| formula | symmetry | case | functional | remark | result |
|---|---|---|---|---|---|
| rhombohedral Ti₂Pd₂GeSi | R3m | -1.2% biaxial strain parallel to (0001) | PBEsol | - | total energy per atom referenced to zero strain 4.378 meV per atom; direction-averaged in-plane stress σip (positive for tension) -3.551 GPa |
| hexagonal Mg₂Mn₃O₈ | P6₃mc | - | SevenNet-l3i5 (machine-learned potential) | - | atomic volume 10.7 Å³ per atom |
| cubic MgLaScCd | F-43m | +2% [100] uniaxial strain | LDA | - | atomic volume 25.3 Å³ per atom |
| monoclinic K₂Te₅ | C2/m | - | HSE06 | - | calculated Eg^dir 0.988 eV |
| AgPN2 | I-42d | - | RPA@r2SCAN | - | enthalpy of formation -0.06 eV per atom |
| trigonal AlSiCN | P3m1 | - | LDA | - | atomic volume 10.3 Å³ per atom |
| rhombohedral Mg₂Pb₃ | R-3m | +1.2% [0001]/[11-20] shear strain | r2SCAN | without LO-TO splitting | maximum zone-center phonon frequency (no LO-TO splitting) 204 cm^-1 |
| monoclinic InAlTe₃ | C2/m | - | BEEF-vdW | - | enthalpy of formation -0.30 eV per atom |
| tetragonal NaLiRaSnSe₄ | I-4 | - | PET-MAD-S 1.6 (machine-learned potential) | - | bulk modulus K 29 GPa |
| rhombohedral ScAuF₆ | R-3 | - | SevenNet-l3i5 (machine-learned potential) | without LO-TO splitting | maximum zone-center phonon frequency (no LO-TO splitting) 521 cm^-1 |
| monoclinic HgTl₂PbBr₄ | C2/m | - | LDA | - | calculated Eg^dir 2.056 eV |
| tetragonal SrLiN | I4mm | - | r2SCAN | - | directionally averaged hole effective mass (harmonic mean) 0.778 m0 |